Calculated properties

Compound & Space group & Method & Result \\
\hline
Al4Ge3O24Sb4Si & Cmm2 & r2SCAN+rVV10 & electrons' distance to the next band at their edge 1.02 eV; holes' least distance to the next band, among the states near their edge 0.19 eV; hole mass in the lightest direction 1.37 mₑ; hole mass in the heaviest direction 26.18 mₑ; distance from the holes' edge to the other spin's 0.00 eV; holes' distance to the next band at their edge 0.31 eV \\
Mg2O3Zn & Cmcm & r2SCAN meta-GGA & electrons' distance to the next band at their edge 2.65 eV; holes' least distance to the next band, among the states near their edge 0.00 eV; hole mass in the lightest direction 0.57 mₑ; distance from the holes' edge to the other spin's 0.00 eV; holes' distance to the next band at their edge 0.02 eV \\